Within HISS, Ti9O17 (space group P-1, no. 2) is found to have a density of states within about 0.4 eV of the Fermi level of 0.286 states/eV per atom. Within PBEsol+DMFT, ZrNbW4Cr2N4 (space group I4mm, no. 107) (-2.4% uniaxial strain along [001]) is found to have a largest lasting moment of a d shell in the paramagnet of 0.100 μB, a largest instantaneous moment of a d shell of 1.804 μB and a mass enhancement of the quasiparticles of 1.050. WGe2 (space group I4/mmm) (+1.2% biaxial strain in the (001) plane) was studied in PET-MAD-S 1.6 (machine-learned potential), where its energy relative to the unstrained cell equals 5.257 meV/atom and its mean in-plane stress, positive in tension equals 4.459 GPa. Sc3CoAg2 (space group P4/mmm, no. 123) (+0.75% biaxial strain in the (001) plane) was studied in LAK, where its density of states within about 0.2 eV of the Fermi level equals 0.564 states/eV per atom, its spin polarisation near the Fermi level equals 14.57 % and its largest spin moment on one atom equals 1.468 μB.